orthorhombic Ge2N2O (Cmc21, #36) (+2% uniaxial strain along [010], other dimensions held) was studied in PBEsol, where its effective mass of electrons equals 0.31 m0. hexagonal WV3C2N2 (P-6m2, #187) was studied in PET-OMat-S (machine-learned potential), where its enthalpy of formation equals -0.54 eV/atom. Within rev-vdW-DF2, ZrSn2S2Te2Se2 (C2/m) is found to have an enthalpy of formation of -0.57 eV/atom. PdNi2Ag2In (P3m1) was studied in PBEsol, where its enthalpy of formation equals 0.01 eV/atom. orthorhombic C2H6Br5SeTa (Cmc21, #36) was studied in HSE06+D3(BJ), where its computed bandgap energy equals 2.90 eV. CdGeTeO6 (P-31c) was studied in MACE-MPA-0 (machine-learned potential), where its Voigt–Reuss–Hill shear modulus equals 51.24 GPa, its Hill Young's modulus EH equals 133.9 GPa, its highest phonon frequency at q = 0 for the cell used in the calculation equals 699.8 cm-1, its energy relative to the P312 ordering equals 0.428 meV/atom, its Poisson's ratio from the Hill-averaged bulk and shear moduli equals 0.306 and its longitudinal sound speed in the polycrystalline material equals 5.510 km s⁻¹. Cs2CrClBr5 (I4mm) (+2.4% biaxial strain in the (001) plane) was studied in AM05, where its mean density of states in a window of roughly ±0.2 eV centred on EF equals 1.117 states/eV per atom, its spin polarization near the Fermi level equals 71.80 % and its highest spin moment of any atom equals 2.404 Bohr magnetons. Within r2SCAN+D3(BJ), PtTa2S2Se4 (P3m1) (on the lattice of HfTa2S2Se4) is found to have a mean NN distance of 2.538 Å and a mean distance d_avg of the 6 nearest atoms from the Pt site of 2.434 Å.